First-principles data

* InScYN$_3$ (space group P3m1), (10$\bar{1}$0) in-plane biaxial strain of -2.25%, no out-of-plane cell relaxation: r2SCAN meta-GGA energy relative to the unstrained structure 20.25 meV atom⁻¹, mean in-plane normal stress in the tension-positive convention -11.38 GPa
* AlInMgSe$_3$S (space group P1): DFT (PBEsol) (remark: doubtful) hole effective mass (harmonic mean over directions) 1.271 m₀